Simulation summary

With r²SCAN+rVV10, we obtain for the band of the bend of SiH bonded to three Si (2 modes per cell) at the reacting site before the step Si-H* + HfCl4 → Si-HfCl3* + HCl on Si(110) with a full monolayer of H in on-top sites (cell area 1.3 nm²) (remark: not checked against measurements; this method's intensities are noisy on Si and Ge, and weak ones by twofold or more) a surface-normal component of the infrared intensity per cell of 1.4 km/mol.
With GGA-PBEsol, we obtain for the band of the bend of OH bonded to two Hf (mixed with the Hf-O stretch of OH bonded to two Hf; the lower in wavenumber of 2 such; one mode per cell) at the reacting site after the step Hf-O-H* + HfCl4 → Hf-O-HfCl3* + HCl (earlier: HfCl4 binds at O-H and loses Cl as HCl, then H2O replaces the grafted group's Cl with OH, releasing HCl (three times)) on α-cristobalite SiO2(101) with 4.9 single silanols per nm² (1.6 nm² cell) (remark: not checked against measurements; the product may have lower forms) a surface-normal component of the infrared intensity per cell of 15 km/mol.